rhombohedral MgZrO3 (#161) by r2SCAN's bands and phonons, by Fröhlich's formula -> Fröhlich coupling constant α of the more strongly coupled carrier (r2SCAN phonons) 6.7